Calculated properties

- Nd2CoPtO6 (P2_1/c), T = 300 K: r²SCAN+U a-axis κph within one 100 nm crystallite 3.5 W/(m·K), lattice thermal conductivity along the b axis within a single 100 nm grain 3.5 W/(m·K), lattice thermal conductivity κL of an individual 100 nm crystallite along the c axis 4.0 W/(m·K)
- La3NiInS7 (P6_3), T = 600 K: r²SCAN a-axis κph within one 100 nm crystallite 0.56 W/(m·K), lattice thermal conductivity along the b axis within a single 100 nm grain 0.56 W/(m·K), lattice thermal conductivity κL of an individual 100 nm crystallite along the c axis 0.81 W/(m·K)
- Ag3(CO3)2 (P-1), T = 300 K: r²SCAN+rVV10 a-axis κph within one 100 nm crystallite 0.97 W/(m·K), lattice thermal conductivity along the b axis within a single 100 nm grain 0.89 W/(m·K), lattice thermal conductivity κL of an individual 100 nm crystallite along the c axis 1.9 W/(m·K)
- Ti3P-type Nb3Si (P42/n), at 600 K: r²SCAN (remark: metallic, and in good metals electrons carry most of the heat; by PBEsol, their part is 6.6 W/(m K) at 300 K; the lattice part leaves out scattering by electrons, so may be too high) a-axis κph within one 100 nm crystallite 3.3 W/(m·K), lattice thermal conductivity along the b axis within a single 100 nm grain 3.3 W/(m·K), lattice thermal conductivity κL of an individual 100 nm crystallite along the c axis 4.2 W/(m·K)
- Sm2ThS5 (Pnma), T = 300 K: r²SCAN a-axis κph within one 100 nm crystallite 1.2 W/(m·K), lattice thermal conductivity along the b axis within a single 100 nm grain 1.5 W/(m·K), lattice thermal conductivity κL of an individual 100 nm crystallite along the c axis 1.4 W/(m·K)
- NaBeSb (P63/mmc), at 300 K: r²SCAN a-axis κph within one 100 nm crystallite 6.5 W/(m·K), lattice thermal conductivity along the b axis within a single 100 nm grain 6.5 W/(m·K), lattice thermal conductivity κL of an individual 100 nm crystallite along the c axis 1.0 W/(m·K)
- SrCaMgAsP (Cmc21), at 300 K: r²SCAN+rVV10 a-axis κph within one 100 nm crystallite 3.2 W/(m·K), lattice thermal conductivity along the b axis within a single 100 nm grain 1.6 W/(m·K), lattice thermal conductivity κL of an individual 100 nm crystallite along the c axis 2.1 W/(m·K)
- MgZnPdF6 (P-31c), at 300 K: r²SCAN a-axis κph within one 100 nm crystallite 4.7 W/(m·K), lattice thermal conductivity along the b axis within a single 100 nm grain 4.7 W/(m·K), lattice thermal conductivity κL of an individual 100 nm crystallite along the c axis 4.0 W/(m·K)